Calculated properties

Task: estimate the r2SCAN+rVV10 result for glassy Ge6Se35Si10Te49 (remark: a learned potential made the glass; the alloy has partly unmixed).
Answer: harmonic heat capacity (100 K) 0.187 J/(g K), harmonic heat capacity (150 K) 0.214 J/(g K), harmonic heat capacity (200 K) 0.229 J/(g K), harmonic heat capacity (250 K) 0.237 J/(g K), harmonic heat capacity (300 K) 0.242 J/(g K) and harmonic heat capacity (400 K) 0.248 J/(g K)

Task: estimate the r2SCAN+rVV10 result for glassy Sn0.69W0.16Zn0.15O2.01 (remark: a learned potential made the glass; this method failed its lab check; its conductivities tend to be low).
Answer: Allen-Feldman thermal conductivity (600 K) 0.787 W/(m K)